Computed values

DFT (r2SCAN) gives the Au<sub>3</sub>Pt/Al<sub>2</sub>O<sub>3</sub> interface (remark: a learned potential made the glass) a Φ<sub>m</sub>,vac (separated metal slab) of 5.32 eV and an unrelaxed interfacial separation energy per unit area of 0.669 J m⁻².

r²SCAN+rVV10 with HSE06 band edges predicts that the tetragonal HfO<sub>2</sub> (101)/tetragonal SrAu<sub>2</sub>O<sub>4</sub> (100) interface has a band offset VBM(HfO<sub>2</sub>) − VBM(SrAu<sub>2</sub>O<sub>4</sub>) of -0.883 eV and a band offset CBM(HfO<sub>2</sub>) − CBM(SrAu<sub>2</sub>O<sub>4</sub>) of 2.29 eV.

r²SCAN+rVV10 predicts that cubic LiF (100) deposited on cubic CsPbCl<sub>3</sub> (100) has a work of separation W<sub>sep</sub> of 0.303 J m⁻², a shortest interatomic distance across the interface of 2.83 Å and an interface dipole potential of -0.0903 eV.

r²SCAN+rVV10 gives cubic ZnSe (110) deposited on tetragonal AlGaAs<sub>2</sub> (100) [zincblende (110)] a work of separation W<sub>sep</sub> of 1.55 J m⁻², a shortest interatomic distance across the interface of 2.40 Å and an interface dipole potential of -0.105 eV.

DFT (r2SCAN) predicts that NaSi5N7 [P63mc] has a B<sub>0</sub> of 233 GPa.

r²SCAN+rVV10 predicts that cubic Li<sub>2</sub>Se (110) deposited on orthorhombic Zn<sub>2</sub>SnO<sub>4</sub> (001) [spinel (100)], lattice match 2 has a work of separation W<sub>sep</sub> of 1.19 J m⁻², a shortest interatomic distance across the interface of 1.79 Å and an interface dipole potential of 0.0576 eV.

r²SCAN+rVV10 predicts that cubic CoAl (110) deposited on cubic ZnS (110) (remark: this method failed a lab check: work of separation) has a work of separation W<sub>sep</sub> of 1.25 J m⁻².

DD-RSH-CAM with spin-orbit coupling predicts that KBeAs [P63/mmc] has a calculated difference between the lowest direct and fundamental band gaps (E<sub>dir</sub> − E<sub>g</sub>) in DD-RSH-CAM of 0.03 eV.

r²SCAN+rVV10 gives hexagonal Os (10-11) deposited on hexagonal AlN (11-20) (remark: this method failed a lab check: work of separation) a work of separation W<sub>sep</sub> of 2.85 J m⁻².

r²SCAN+rVV10 with HSE06 band edges predicts that the cubic KF (100)/rhombohedral AgScO<sub>2</sub> (01-12) interface has a band offset VBM(KF) − VBM(AgScO<sub>2</sub>) of -3.50 eV and a band offset CBM(KF) − CBM(AgScO<sub>2</sub>) of 1.37 eV.

r²SCAN+rVV10 predicts that Fm-3m NaF(100) on Fm-3m BaF2(111) has a work of separation W<sub>sep</sub> of 0.309 J m⁻², a shortest interatomic distance across the interface of 2.37 Å and an interface dipole potential of -0.596 eV.

r²SCAN+rVV10 predicts that orthorhombic YGe (010) deposited on cubic K<sub>2</sub>O (111) (remark: this method failed a lab check: work of separation) has a work of separation W<sub>sep</sub> of 0.942 J m⁻².

r²SCAN+rVV10 predicts that cubic Li<sub>2</sub>Te (110) deposited on cubic YNiSb (110) has a work of separation W<sub>sep</sub> of 1.28 J m⁻², a shortest interatomic distance across the interface of 2.75 Å and an interface dipole potential of -0.562 eV.

DFT (r2SCAN) gives CaIn<sub>2</sub> [P6<sub>3</sub>/mmc] an energy liberated by reaction with solid Al of 0.00 eV per Al atom and a first-step aluminum uptake by weight of starting material of 0.0 %.

DFT (r2SCAN) predicts that K in Cu at 600 K has a grain-boundary segregation free energy ΔG<sub>seg</sub> of -1.81 eV, a minimum segregation energy of -1.99 eV and a volume misfit of the solute atom of 16.7 Å^3.

r²SCAN+rVV10 with HSE06 band edges predicts that tetragonal Mo<sub>2</sub>B (001)/tetragonal ZnGeAs<sub>2</sub> (100) (remark: this method failed a lab check: a barrier's change between two metals on one substrate) has an n-type barrier height of 0.449 eV and a p-type barrier height of 0.572 eV.